Calculated properties

a mean-field microkinetic model on optB88-vdW//rev-vdW-DF2 (worse than guessing on published processes) run on W thermal ALD on W(110) with WBr₅ as the precursor and H₂O as the co-reactant, doses: 10 Pa for 2 s then 100 Pa for 10 s, with 5 s purges (remark: this model missed its lab check; saturation is unsure, as dense layers rebuild the surface; no growth of W, with solid W17O47 favoured; that may be false, as this functional puts deposition too far uphill; the outcome rests on a by-product's vapour pressure, which is very unsure) finished: net W deposition per ALD cycle at 200 °C = 0.00 atoms/nm²